Computed values

HSE06 on r2SCAN geometries run on a-InGaZnO4 (cooling rate 270 K/ps), Ga atom (bonded to 4 O; 3.86 Å from the defect) at interstitial H (charge -1; as a hydroxyl; nearest metals Ga at 2.5 Å, Ga at 2.6 Å, Zn at 2.6 Å, Ga at 2.8 Å and Zn at 2.9 Å) (remark: such values missed their lab check; a learned potential made the glass; it may ionize in a larger cell; metals trap two of the electrons, and in HSE06 such forms are almost never as stable as charge +1) finished: nuclear quadrupole coupling constant C_Q of ⁷¹Ga = 19.1 MHz